Simulation summary

According to DFT-HSE06, monoclinic yttria (under uniaxial strain of +0.75% in the [100] direction) has a longest Y bond length in the first coordination shell of 2.731 angstrom and an average lateral strain of -0.209 %.
At the DFT-PBEsol level, Sc3CuAl3Si2 [P-62m] shows a B0 of 107 GPa.
At the DFT-PBEsol level, K2CaMgP2 [#115] shows a calculated band gap of 1.6 eV.
According to mBEEF, GaAl2P2Sb [#44] has a harmonic mean of the directional hole effective masses of 0.253 mₑ.
According to DFT-r2SCAN, CaO2 [Cmcm] has a calculated band gap of 2.8 eV.
At the DFT-HSE06 level, Ga2Al2PSb3 [#38] (remark: doubtful: it includes the strain energy of another functional's geometry) shows a formation energy from the elements of -0.3 eV/atom.
At the DFT-r2SCAN level, PbZn3S4 [#121] shows a mean atomic volume of 23 A^3/atom.
At the PET-OMAD-S (machine-learned potential) level, B2 ScAl [#221] shows a Voigt–Reuss–Hill shear modulus of 43.71 GPa, a Hill-averaged Young's modulus of 109.6 GPa, a c11 of 92.82 GPa, a c12 of 65.12 GPa, a c44 of 89.63 GPa and a Voigt-Reuss-Hill Poisson ratio ν_VRH of 0.254.